Computed values

ωB97M-V//ωB97X-D3(BJ) predicts that the gas-phase dissociative electron attachment e⁻ + AsH2(SMe) → AsH(SMe) + H⁻ (remark: not checked against measurements) has a thermochemical threshold at 0 K of 2.07 eV. r2SCAN-D4//ωB97X-D3(BJ) gives the gas-phase dissociative electron attachment e⁻ + Ru(dmbd)(CO) → Ru(dmbd)⁻ + CO (dmbd: 2,3-dimethylbutadiene) (remark: not checked against measurements) a thermochemical threshold at 0 K of 2.17 eV. B2GP-PLYP-D3(BJ)//ωB97X-D3(BJ) gives the gas-phase ion-pair formation e⁻ + CoHF2 → CoHF⁺ + F⁻ + e⁻ (remark: not checked against measurements; spin-contaminated) a thermochemical threshold at 0 K of 10.70 eV. r2SCAN-D4//ωB97X-D3(BJ) gives the gas-phase dissociative ionization e⁻ + ZrCl2(OMe) → ZrCl(OMe)⁺ + Cl + 2 e⁻ (remark: not checked against measurements) a thermochemical threshold at 0 K of 11.80 eV. CCSD(T)//ωB97X-D3(BJ) predicts that the gas-phase dissociative electron attachment e⁻ + Ga(MeCp) → Ga + MeCp⁻ (remark: not checked against measurements) has a thermochemical threshold at 0 K of 1.93 eV. r2SCAN-D4//ωB97X-D3(BJ) predicts that the gas-phase dissociative electron attachment e⁻ + GaCl2(OCH2CF3) → GaCl(OCH2CF3) + Cl⁻ (remark: not checked against measurements) has a thermochemical threshold at 0 K of 0.60 eV. CCSD(T)//ωB97X-D3(BJ) predicts that the gas-phase dissociative electron attachment e⁻ + ZrEtCl3 → ZrEtCl2⁻ (rearranged) + Cl (remark: not checked against measurements; a ground state's spin is unsure) has a thermochemical threshold at 0 K of 3.99 eV. r2SCAN-D4//ωB97X-D3(BJ) predicts that the gas-phase ion-pair formation e⁻ + GeCl(NMe2) → GeCl⁺ + NMe2⁻ + e⁻ (remark: not checked against measurements) has a thermochemical threshold at 0 K of 10.25 eV. PBE0-D3(BJ)//ωB97X-D3(BJ) gives gas-phase CF<sub>3</sub>⁺ formation via e⁻ + B(CF<sub>3</sub>)<sub>3</sub> → B(CF<sub>3</sub>)<sub>2</sub> + CF<sub>3</sub>⁺ + 2e⁻ (remark: not checked against measurements) a thermochemical threshold at 0 K of 13.19 eV. PBE0-D3(BJ)//ωB97X-D3(BJ) gives the gas-phase reaction e + IrH → H⁺ + Ir + 2e (remark: not checked against measurements; includes a large, rough spin-orbit shift) a thermochemical threshold at 0 K of 16.60 eV. ωB97M-V//ωB97X-D3(BJ) predicts that the gas-phase dissociative electron attachment e⁻ + TMDSO → CH3SiHOSiH(CH3)2 + CH3⁻ (parent molecule: 1,1,3,3-tetramethyldisiloxane) (remark: not checked against measurements) has a thermochemical threshold at 0 K of 3.99 eV. ωB97M-V//ωB97X-D3(BJ) predicts that e + BOF → O + BF+ + 2e (dissociative ionization, gas phase) (remark: not checked against measurements) has a thermochemical threshold at 0 K of 18.44 eV. ωB97M-V//ωB97X-D3(BJ) predicts that the gas-phase dissociative ionization e⁻ + SiFBrI2 → SiFBrI + I⁺ + 2 e⁻ (remark: not checked against measurements) has a thermochemical threshold at 0 K of 13.35 eV. B2GP-PLYP-D3(BJ)//ωB97X-D3(BJ) predicts that the gas-phase ion-pair formation e⁻ + GaMe2(NSi2H6) → GaMe2⁺ + NSi2H6⁻ + e⁻ (remark: not checked against measurements) has a thermochemical threshold at 0 K of 7.36 eV. ωB97M-V//ωB97X-D3(BJ) predicts that the gas-phase dissociative ionization e⁻ + TiCpMe3 → TiCpMe2 + CH3⁺ + 2 e⁻ (remark: not checked against measurements) has a thermochemical threshold at 0 K of 12.01 eV. PBE0-D3(BJ)//ωB97X-D3(BJ) gives the gas-phase dissociative ionization e⁻ + BCl2(OiPr) → BCl(OiPr)⁺ + Cl + 2 e⁻ (remark: not checked against measurements) a thermochemical threshold at 0 K of 11.42 eV. PBE0-D3(BJ)//ωB97X-D3(BJ) predicts that the gas-phase dissociative electron attachment e⁻ + Ge(OMe)4 → Ge(OMe)3⁻ + OCH3 (remark: not checked against measurements) has a thermochemical threshold at 0 K of 1.18 eV. B2GP-PLYP-D3(BJ)//ωB97X-D3(BJ) gives the gas-phase ion-pair formation e⁻ + Ir(iPr-amd)(CO) → Ir(CO)⁻ + iPr-amd⁺ (rearranged) + e⁻ (iPr-amd: N,N'-diisopropylacetamidinato) (remark: not checked against measurements) a thermochemical threshold at 0 K of 7.86 eV. PBE0-D3(BJ)//ωB97X-D3(BJ) gives the gas-phase dissociative ionization e⁻ + Zn(OH)(Me-amd) → Zn(OH)⁺ + Me-amd + 2 e⁻ (Me-amd: N,N'-dimethylacetamidinato) (remark: not checked against measurements) a thermochemical threshold at 0 K of 12.22 eV. r2SCAN-D4//ωB97X-D3(BJ) gives the gas-phase dissociative electron attachment e⁻ + SbPhCl2 → SbCl2⁻ + Ph (remark: not checked against measurements; a ground state's spin is unsure) a thermochemical threshold at 0 K of 0.95 eV. CCSD(T)//ωB97X-D3(BJ) gives HfBr<sub>2</sub>⁻ formation by electron attachment to gas-phase HfClBr<sub>2</sub> with loss of a neutral chlorine atom (remark: not checked against measurements) a thermochemical threshold at 0 K of 3.66 eV. B2GP-PLYP-D3(BJ)//ωB97X-D3(BJ) predicts that HfF<sub>3</sub>(NH<sub>3</sub>)⁻ formation by electron attachment to gas-phase HfF<sub>4</sub>(NH<sub>3</sub>) with loss of a neutral fluorine atom (remark: not checked against measurements) has a thermochemical threshold at 0 K of 6.32 eV. PBE0-D3(BJ)//ωB97X-D3(BJ) predicts that the gas-phase dissociative electron attachment e⁻ + HMe-amd → CH3NC(CH3)NH⁻ + CH3 (parent molecule: N,N'-dimethylacetamidine) (remark: not checked against measurements) has a thermochemical threshold at 0 K of 1.49 eV. B2GP-PLYP-D3(BJ)//ωB97X-D3(BJ) predicts that the gas-phase dissociative electron attachment e⁻ + BF3(PMe3) → BF2(PMe3)⁻ (as loosely held pieces) + F (remark: not checked against measurements) has a thermochemical threshold at 0 K of 6.59 eV. r2SCAN-D4//ωB97X-D3(BJ) predicts that the gas-phase ion-pair formation e⁻ + SeH(OMe) → SeH⁻ + OCH3⁺ (rearranged) + e⁻ (remark: not checked against measurements) has a thermochemical threshold at 0 K of 7.28 eV. B2GP-PLYP-D3(BJ)//ωB97X-D3(BJ) predicts that dissociative electron attachment to gas-phase AsI producing As⁻ and I (remark: not checked against measurements) has a thermochemical threshold at 0 K of 1.36 eV. B2GP-PLYP-D3(BJ)//ωB97X-D3(BJ) gives dissociative electron attachment to gas-phase RuHF<sub>2</sub> yielding F⁻ and RuHF (remark: not checked against measurements; a ground state's spin is unsure) a thermochemical threshold at 0 K of 1.42 eV. r2SCAN-D4//ωB97X-D3(BJ) predicts that AlCl⁻ formation by electron attachment to gas-phase AlHCl with loss of a neutral hydrogen atom (remark: not checked against measurements) has a thermochemical threshold at 0 K of 1.42 eV. ωB97M-V//ωB97X-D3(BJ) gives the gas-phase dissociative electron attachment e⁻ + n-C3F7I → CF3CFCF2I + F⁻ (parent molecule: heptafluoro-1-iodopropane) (remark: not checked against measurements) a thermochemical threshold at 0 K of 1.58 eV. ωB97M-V//ωB97X-D3(BJ) predicts that the gas-phase dissociative ionization e⁻ + ScMe2 → ScMe⁺ + CH3 + 2 e⁻ (remark: not checked against measurements) has a thermochemical threshold at 0 K of 8.65 eV. ωB97M-V//ωB97X-D3(BJ) gives the gas-phase dissociative ionization e⁻ + SnMe(NMe2) → Sn(NMe2) + CH3⁺ + 2 e⁻ (remark: not checked against measurements) a thermochemical threshold at 0 K of 12.20 eV. CCSD(T)//ωB97X-D3(BJ) predicts that Cl⁺ fragment ion production via e⁻ + GeCl(NH<sub>2</sub>)<sub>2</sub> → Ge(NH<sub>2</sub>)<sub>2</sub> + Cl⁺ + 2e⁻ in the gas phase (remark: not checked against measurements) has a thermochemical threshold at 0 K of 14.86 eV.